DFT-LDA gives F-site O in CaCrF4 [I4/mcm, no. 140] (1-in-16 replacement) (remark: doubtful: it includes the strain energy of another functional's geometry) a substitution energy of 0.69 eV. PBE+D3(BJ) predicts that a sheet of skippenite (Bi2Se2Te) [R-3m, no. 166] (thickness of 3 layers) has an electron affinity of 4.80 eV. PBE+D3(BJ) gives a sheet of HfSnSe4 [P2/m] (1 layer) a cleaving energy of 0.37 J m⁻². r2SCAN+D4 predicts that the (100) surface of KAg2AsO4 [I-42m] (5.9 Å film) has an ionization energy of 5.56 eV. r2SCAN meta-GGA gives Al substituting for Sn (next to 4 Ge) in SnGeSi [P3m1] (1 in 8) a density of states N(E) averaged over approximately EF ± 0.4 eV of 0.136 states/eV per atom. PET-OMat-S (machine-learned potential) gives a neutral N vacancy (next to 6 Hf) in Hf2ZrCN2 [P3m1, no. 156] (24-atom supercell, referenced to the pure elements) a formation energy of 3.60 eV. r2SCAN+rVV10 gives LaMnSi2(001) surface [Cmcm, no. 63] (film 4.0 angstroms in thickness) a density of states N(E) averaged over approximately EF ± 0.2 eV of 0.464 states/eV per atom, a spin polarisation of the electronic states near the Fermi level of -12.78 % and a maximum atom-resolved spin moment of 3.385 μ_B. DFT (PBE) predicts that orthorhombic BaH2(001) surface (film 3.9 angstroms in thickness) has an ionization energy of 3.74 eV. r2SCAN meta-GGA gives the (100) surface of MgSc2Ga2 [P4/mbm] (7.2 Å film) a vacuum work function of 3.71 eV. PBE+D3(BJ) predicts that AlBP2 [P-4m2, no. 115] (remark: doubtful: the cell and its end members may not have kept one structure) has an enthalpy of mixing ΔH_mix from the F-43m end members BP and AlP of 252.2 meV atom⁻¹. HSE06@PBE gives a (11-20) film of LaLuO3 (with a thickness of about 8 Å, orientation given in the ordered crystal's own axes) a theoretical Eg (direct) of 4.647 eV. DFT (PBEsol) gives PdPt2Au2Ag [Amm2] a V/N of 15.8 Å³ per atom. DFT (PBEsol) predicts that the (110) surface of TiAl4 [C2/m] (9.0 Å film) has a vacuum work function of 4.21 eV. HSE06 hybrid DFT gives the (110) surface of ThPdSn [F-43m] (7.1 Å film) a theoretical E_gap of 0.00 eV. HSE06 hybrid DFT gives Nb5VAs2 [P-4m2, no. 115] a theoretical E_gap of 0.00 eV. DFT (PBE) gives Ag-site Na in tetragonal AgGaS2 (1-in-8 replacement) (remark: doubtful: it includes the strain energy of another functional's geometry) a substitution energy of -1.64 eV. DFT-LDA gives a neutral Ge vacancy in GeSi3 [R-3m, no. 166] (32-atom simulation cell, Ge-rich chemical potentials) (remark: doubtful: it includes the strain energy of another functional's geometry) a formation energy of 3.52 eV. DFT (PBE) predicts that rocksalt NbC(001) surface [Fm-3m, no. 225] (film 4.5 angstroms in thickness) has a density of states N(E) averaged over approximately EF ± 0.2 eV of 0.347 states/eV per atom. DFT (PBE) predicts that LuTaO4(001) surface [P2/c, no. 13] (film 5.2 angstroms in thickness) has an avg. NN distance rNN of 1.909 Å, a film thickness measured between the outermost atomic centers of 4.421 Å and a smallest interatomic separation of 1.820 Å. r2SCAN meta-GGA predicts that BaAgAs(11-20) surface [P63/mmc, no. 194] (film 4.6 angstroms in thickness) has a surface formation energy of 0.73 J m⁻². r2SCAN meta-GGA predicts that a neutral Ca-on-Y antisite (3-fold site) in Ca2Y2CAs2 [P-6m2] (28-atom cell) (remark: doubtful) has a density of states N(E) averaged over approximately EF ± 0.4 eV of 0.176 states/eV per atom. WC gives NbMo(100) surface [Cmmm, no. 65] (film 8.1 angstroms in thickness) (remark: doubtful: it includes the strain energy of another functional's geometry) a surface formation energy of 3.23 J m⁻². DFT (PBEsol) gives Hf3Zr2N5 [Immm, no. 71] a formation energy per atom of -1.98 eV per atom. r2SCAN meta-GGA gives Ru2ZnGe [P4/mmm] a density of states N(E) averaged over approximately EF ± 0.4 eV of 0.832 states/eV per atom.